Simulation summary

r2SCAN predicts that an O atom (bonded to 1 In, 2 Ga and 1 Zn; 2.90 Å from the defect) at interstitial H (charge -1; as H on metal; nearest metals In at 1.8 Å, In at 2.1 Å, Ga at 2.7 Å, Ga at 2.8 Å and In at 3.2 Å) in amorphous In-Ga-Zn-O (In:Ga:Zn = 2:3:1) (remark: not checked against measurements; a learned potential made the glass; the structure isn't a minimum in HSE06; usually not the lowest form at this charge; includes a lasting rearrangement of the glass; without the cell's charged background, about 0.2 eV higher per unit of positive charge; with the core hole its sign may differ) has an initial-state O 1s core-level binding energy shift relative to the O average in the defect-free film of 0.66 eV and an O 1s BE shift (initial state only, same atom, defective minus pristine) of -0.01 eV.

r2SCAN gives an O atom (bonded to 1 Ga and 2 Zn; 2.60 Å from the defect) at interstitial H (charge -1; as H on metal; nearest metals Zn at 1.7 Å, Ga at 1.8 Å, Zn at 2.6 Å, Ga at 2.7 Å and Zn at 2.7 Å) in a-GaZnO (Ga:Zn = 1:1) (remark: not checked against measurements; a learned potential made the glass; usually not the lowest form at this charge; without the cell's charged background, about 0.2 eV higher per unit of positive charge; with the core hole its sign may differ) an initial-state O 1s core-level binding energy shift relative to the O average in the defect-free film of -0.68 eV and an O 1s BE shift (initial state only, same atom, defective minus pristine) of -0.33 eV.

r2SCAN predicts that an O atom (bonded to 3 In and 1 Ga; 2.78 Å from the defect) at an O vacancy (charge 0; the missing O was bonded to 1 In and 2 Ga; nearest metals Ga at 1.5 Å, In at 2.1 Å, Ga at 2.1 Å, In at 3.0 Å and In at 3.5 Å) in a-InGaO (In:Ga = 2:1) (remark: not checked against measurements; a learned potential made the glass; with the core hole its sign may differ) has an initial-state O 1s core-level binding energy shift relative to the O average in the defect-free film of 0.07 eV and an O 1s BE shift (initial state only, same atom, defective minus pristine) of 0.00 eV.

r2SCAN predicts that an O atom (bonded to 1 Ga and 2 Zn; 3.74 Å from the defect) at interstitial H (charge +1; as a hydroxyl; nearest metals Zn at 2.4 Å, Zn at 2.4 Å, Zn at 2.4 Å, Ga at 2.6 Å and Zn at 2.8 Å) in a-GaZnO (Ga:Zn = 1:2) (remark: not checked against measurements; a learned potential made the glass; includes a lasting rearrangement of the glass; without the cell's charged background, about 0.2 eV higher per unit of positive charge; with the core hole its sign may differ) has an initial-state O 1s core-level binding energy shift relative to the O average in the defect-free film of -0.60 eV and an O 1s BE shift (initial state only, same atom, defective minus pristine) of -0.30 eV.

r2SCAN predicts that an O atom (bonded to 2 Ga and 1 Zn; 3.39 Å from the defect) at an O vacancy holding one H (charge +1; as H on metal; the missing O was bonded to 2 Ga and 1 Zn; nearest metals Ga at 1.8 Å, Zn at 2.2 Å, Ga at 2.9 Å, Zn at 3.1 Å and Zn at 3.2 Å) in amorphous In-Ga-Zn oxide (In:Ga:Zn = 1:1:2) (remark: not checked against measurements; a learned potential made the glass; includes a lasting rearrangement of the glass; without the cell's charged background, about 0.2 eV higher per unit of positive charge; with the core hole its sign may differ) has an initial-state O 1s core-level binding energy shift relative to the O average in the defect-free film of 0.03 eV and an O 1s BE shift (initial state only, same atom, defective minus pristine) of 0.22 eV.

r2SCAN predicts that an O atom (neighbours Ga at 1.78 Å (which has 4 O), Ga at 1.83 Å (5 O)) in amorphous form of Ga<sub>2</sub>O<sub>3</sub> (pristine, quenched model 7) (remark: not checked against measurements; a learned potential made the glass) has an initial-state O 1s core-level binding energy shift relative to the O average in the defect-free film of -0.36 eV.

r2SCAN predicts that an O atom (bonded to 2 In and 1 Zn; 3.45 Å from the defect) at an O vacancy with one H 3.2 Å away (charge -1; as H on metal; the missing O was bonded to 3 In and 1 Ga; the metals nearest to the vacant site are Zn at 1.4 Å, In at 1.8 Å, In at 2.3 Å, Ga at 3.0 Å and Ga at 3.5 Å) in low-density a-InGaZnO<sub>4</sub> (ρ = 5.53 g/cm³) (remark: not checked against measurements; a learned potential made the glass; metals trap two of the electrons, and in HSE06 such forms are almost never as stable as charge +1; includes a lasting rearrangement of the glass; without the cell's charged background, about 0.2 eV higher per unit of positive charge; with the core hole its sign may differ) has an initial-state O 1s core-level binding energy shift relative to the O average in the defect-free film of -0.48 eV and an O 1s BE shift (initial state only, same atom, defective minus pristine) of 0.02 eV.

r2SCAN gives an O atom (bonded to 1 In and 3 Zn; 3.48 Å from the defect) at an O vacancy with one H 2.6 Å away (charge -1; as H on metal; the missing O was bonded to 3 In and 1 Zn; the metals nearest to the vacant site are In at 1.8 Å, Zn at 2.3 Å, In at 2.3 Å, In at 2.6 Å and Zn at 2.8 Å) in amorphous In-Ga-Zn-O (In:Ga:Zn = 2:1:3) (remark: not checked against measurements; a learned potential made the glass; it may ionize in a larger cell; metals trap two of the electrons, and in HSE06 such forms are almost never as stable as charge +1; without the cell's charged background, about 0.2 eV higher per unit of positive charge; with the core hole its sign may differ) an initial-state O 1s core-level binding energy shift relative to the O average in the defect-free film of 0.52 eV and an O 1s BE shift (initial state only, same atom, defective minus pristine) of -0.02 eV.

r2SCAN predicts that an O atom (bonded to 2 In and 1 Zn; 3.72 Å from the defect) at interstitial H (charge -1; as a hydroxyl; nearest metals Zn at 2.5 Å, Zn at 2.6 Å, Zn at 2.6 Å, In at 2.7 Å and In at 2.8 Å) in a-InZnO (In:Zn = 2:1) (remark: not checked against measurements; a learned potential made the glass; it may ionize in a larger cell; metals trap two of the electrons, and in HSE06 such forms are almost never as stable as charge +1; without the cell's charged background, about 0.2 eV higher per unit of positive charge; with the core hole its sign may differ) has an initial-state O 1s core-level binding energy shift relative to the O average in the defect-free film of -0.35 eV and an O 1s BE shift (initial state only, same atom, defective minus pristine) of -0.04 eV.

r2SCAN predicts that an O atom (bonded to 3 In and 1 Zn; 2.50 Å from the defect) at an O vacancy with one H 2.0 Å away (charge -1; as H on metal; the missing O was bonded to 1 In, 1 Ga and 1 Zn; the metals nearest to the vacant site are Zn at 1.6 Å, Ga at 1.7 Å, In at 2.3 Å, Zn at 3.4 Å and In at 3.4 Å) in amorphous In-Ga-Zn-O (In:Ga:Zn = 5:1:6) (remark: not checked against measurements; a learned potential made the glass; it may ionize in a larger cell; metals trap two of the electrons, and in HSE06 such forms are almost never as stable as charge +1; without the cell's charged background, about 0.2 eV higher per unit of positive charge; with the core hole its sign may differ) has an initial-state O 1s core-level binding energy shift relative to the O average in the defect-free film of -0.32 eV and an O 1s BE shift (initial state only, same atom, defective minus pristine) of -0.29 eV.

r2SCAN gives an O atom (bonded to 1 In and 2 Ga; 3.69 Å from the defect) at an O vacancy holding two H (charge +2; as one H on metal and a hydroxyl; the missing O was bonded to 3 Ga; nearest metals Ga at 1.9 Å, Ga at 1.9 Å, Ga at 3.1 Å, Ga at 3.8 Å and Ga at 3.9 Å) in a-InGaO (In:Ga = 1:5) (remark: not checked against measurements; a learned potential made the glass; without the cell's charged background, about 0.2 eV higher per unit of positive charge; with the core hole its sign may differ) an initial-state O 1s core-level binding energy shift relative to the O average in the defect-free film of -0.01 eV and an O 1s BE shift (initial state only, same atom, defective minus pristine) of 0.17 eV.

r2SCAN gives an O atom (bonded to 1 In, 1 Ga and 1 Zn; 3.52 Å from the defect) at interstitial H (charge -1; as H on metal; nearest metals Zn at 1.7 Å, Ga at 1.9 Å, Ga at 2.8 Å, In at 2.8 Å and Zn at 2.9 Å) in amorphous In-Ga-Zn-O (In:Ga:Zn = 1:3:6) (remark: not checked against measurements; a learned potential made the glass; usually not the lowest form at this charge; without the cell's charged background, about 0.2 eV higher per unit of positive charge; with the core hole its sign may differ) an initial-state O 1s core-level binding energy shift relative to the O average in the defect-free film of -0.10 eV and an O 1s BE shift (initial state only, same atom, defective minus pristine) of -0.02 eV.

r2SCAN predicts that an O atom (bonded to 1 In and 2 Ga; to 2 Ga without the defect; 3.00 Å from the defect) at an O vacancy holding two H (charge +2; as one H on metal and a hydroxyl; the missing O was bonded to 2 In and 1 Ga; nearest metals Ga at 1.9 Å, In at 2.7 Å, Ga at 3.0 Å, Ga at 3.2 Å and In at 3.4 Å) in a-InGaO (In:Ga = 1:2) (remark: not checked against measurements; a learned potential made the glass; without the cell's charged background, about 0.2 eV higher per unit of positive charge; with the core hole its sign may differ) has an initial-state O 1s core-level binding energy shift relative to the O average in the defect-free film of -0.01 eV and an O 1s BE shift (initial state only, same atom, defective minus pristine) of 1.16 eV.

r2SCAN gives an O atom (bonded to 4 In; to 3 In and 1 Ga without the defect; 3.54 Å from the defect) at interstitial H (charge -1; as a hydroxyl; nearest metals Ga at 2.3 Å, In at 2.4 Å, Ga at 2.6 Å, In at 2.6 Å and In at 3.4 Å) in a-InGaO (In:Ga = 3:1) (remark: not checked against measurements; a learned potential made the glass; it may ionize in a larger cell; metals trap two of the electrons, and in HSE06 such forms are almost never as stable as charge +1; without the cell's charged background, about 0.2 eV higher per unit of positive charge; with the core hole its sign may differ) an initial-state O 1s core-level binding energy shift relative to the O average in the defect-free film of -0.11 eV and an O 1s BE shift (initial state only, same atom, defective minus pristine) of -0.09 eV.

r2SCAN predicts that an O atom (bonded to 1 In and 2 Ga; 3.22 Å from the defect) at interstitial H (charge -1; as H on metal; nearest metals In at 1.8 Å, Ga at 2.9 Å, Ga at 3.0 Å, Ga at 3.2 Å and Ga at 3.3 Å) in a-InGaO (In:Ga = 1:1) (remark: not checked against measurements; a learned potential made the glass; usually not the lowest form at this charge; without the cell's charged background, about 0.2 eV higher per unit of positive charge; with the core hole its sign may differ) has an initial-state O 1s core-level binding energy shift relative to the O average in the defect-free film of -0.44 eV and an O 1s BE shift (initial state only, same atom, defective minus pristine) of -0.01 eV.

r2SCAN gives an O atom (bonded to 3 In and 1 Ga; 2.75 Å from the defect) at interstitial H (charge -1; as a hydroxyl; nearest metals Ga at 2.5 Å, In at 2.7 Å, In at 2.9 Å, In at 2.9 Å and In at 2.9 Å) in amorphous In-Ga-Zn-O (In:Ga:Zn = 10:1:1) (remark: not checked against measurements; a learned potential made the glass; metals trap two of the electrons, and in HSE06 such forms are almost never as stable as charge +1; without the cell's charged background, about 0.2 eV higher per unit of positive charge; with the core hole its sign may differ) an initial-state O 1s core-level binding energy shift relative to the O average in the defect-free film of -0.08 eV and an O 1s BE shift (initial state only, same atom, defective minus pristine) of -0.13 eV.

r2SCAN predicts that an O atom (bonded to 4 In; 2.62 Å from the defect) at interstitial H (charge -1; as H on metal; nearest metals In at 1.9 Å, In at 2.0 Å, In at 2.6 Å, In at 3.2 Å and In at 3.5 Å) in a-InZnO (In:Zn = 1:1) (remark: not checked against measurements; a learned potential made the glass; usually not the lowest form at this charge; without the cell's charged background, about 0.2 eV higher per unit of positive charge; with the core hole its sign may differ) has an initial-state O 1s core-level binding energy shift relative to the O average in the defect-free film of 0.01 eV and an O 1s BE shift (initial state only, same atom, defective minus pristine) of -0.07 eV.

r2SCAN gives an O atom (bonded to 2 Ga and 2 Zn; 2.53 Å from the defect) at interstitial H (charge +1; as a hydroxyl; nearest metals Ga at 2.4 Å, Ga at 2.4 Å, Zn at 2.6 Å, Zn at 2.7 Å and In at 2.8 Å) in amorphous In-Ga-Zn oxide (In:Ga:Zn = 1:2:1) (remark: not checked against measurements; a learned potential made the glass; without the cell's charged background, about 0.2 eV higher per unit of positive charge; with the core hole its sign may differ) an initial-state O 1s core-level binding energy shift relative to the O average in the defect-free film of 0.33 eV and an O 1s BE shift (initial state only, same atom, defective minus pristine) of 0.00 eV.

r2SCAN gives an O atom (bonded to 3 In and 1 Zn; 3.69 Å from the defect) at interstitial H (charge +1; as a hydroxyl; nearest metals Ga at 2.3 Å, In at 2.5 Å, Ga at 2.8 Å, In at 2.9 Å and Zn at 3.0 Å) in amorphous In-Ga-Zn-O (In:Ga:Zn = 5:1:3) (remark: not checked against measurements; a learned potential made the glass; includes a lasting rearrangement of the glass; without the cell's charged background, about 0.2 eV higher per unit of positive charge; with the core hole its sign may differ) an initial-state O 1s core-level binding energy shift relative to the O average in the defect-free film of 0.15 eV and an O 1s BE shift (initial state only, same atom, defective minus pristine) of 0.06 eV.

r2SCAN predicts that an O atom (bonded to 3 Ga; 2.71 Å from the defect) at an O vacancy with one H 3.9 Å away (charge -1; as H on metal; the missing O was bonded to 2 Ga and 1 Zn; the metals nearest to the vacant site are Zn at 1.2 Å, Ga at 1.8 Å, Ga at 2.2 Å, Zn at 3.1 Å and Zn at 3.6 Å) in amorphous In-Ga-Zn-O (In:Ga:Zn = 1:3:2) (remark: not checked against measurements; a learned potential made the glass; metals trap two of the electrons, and in HSE06 such forms are almost never as stable as charge +1; includes a lasting rearrangement of the glass; without the cell's charged background, about 0.2 eV higher per unit of positive charge; with the core hole its sign may differ) has an initial-state O 1s core-level binding energy shift relative to the O average in the defect-free film of 0.18 eV and an O 1s BE shift (initial state only, same atom, defective minus pristine) of -0.15 eV.

r2SCAN predicts that an O atom (neighbours In at 2.09 Å (which has 5 O), In at 2.10 Å (5 O), In at 2.13 Å (5 O), In at 2.26 Å (5 O); 2.72 Å from the defect) at an O vacancy (charge 0; the missing O was bonded to 3 In and 2 Zn; nearest metals In at 1.5 Å, In at 2.3 Å, In at 2.4 Å, Zn at 2.4 Å and Zn at 2.5 Å) in amorphous In-Ga-Zn-O (In:Ga:Zn = 4:1:1) (remark: not checked against measurements; a learned potential made the glass; with the core hole its sign may differ) has an initial-state O 1s core-level binding energy shift relative to the O average in the defect-free film of 0.69 eV and an O 1s BE shift (initial state only, same atom, defective minus pristine) of 0.34 eV.

r2SCAN gives an O atom (bonded to 1 In and 3 Zn; 3.89 Å from the defect) at an O vacancy (charge +2; the missing O was bonded to 1 In and 3 Zn; nearest metals Zn at 2.3 Å, In at 2.3 Å, Zn at 2.6 Å, Zn at 2.7 Å and Zn at 2.7 Å) in a-InZnO (In:Zn = 1:3) (remark: not checked against measurements; a learned potential made the glass; without the cell's charged background, about 0.2 eV higher per unit of positive charge; with the core hole its sign may differ) an initial-state O 1s core-level binding energy shift relative to the O average in the defect-free film of 0.02 eV and an O 1s BE shift (initial state only, same atom, defective minus pristine) of 0.24 eV.

r2SCAN gives an O atom (bonded to 4 In; 3.35 Å from the defect) at an O vacancy (charge +2; the missing O was bonded to 4 In; nearest metals In at 2.4 Å, In at 2.4 Å, In at 2.4 Å, In at 2.5 Å and In at 3.1 Å) in amorphous form of In<sub>2</sub>O<sub>3</sub> (remark: not checked against measurements; a learned potential made the glass; without the cell's charged background, about 0.2 eV higher per unit of positive charge; with the core hole its sign may differ) an initial-state O 1s core-level binding energy shift relative to the O average in the defect-free film of 0.06 eV and an O 1s BE shift (initial state only, same atom, defective minus pristine) of 0.12 eV.

r2SCAN gives an O atom (bonded to 1 In and 3 Zn; 3.33 Å from the defect) at an O vacancy (charge 0; the missing O was bonded to 4 Zn; nearest metals Zn at 1.4 Å, Zn at 1.6 Å, Zn at 1.7 Å, Zn at 2.3 Å and Zn at 3.1 Å) in a-InZnO (In:Zn = 1:2) (remark: not checked against measurements; a learned potential made the glass; with the core hole its sign may differ) an initial-state O 1s core-level binding energy shift relative to the O average in the defect-free film of -0.31 eV and an O 1s BE shift (initial state only, same atom, defective minus pristine) of 0.07 eV.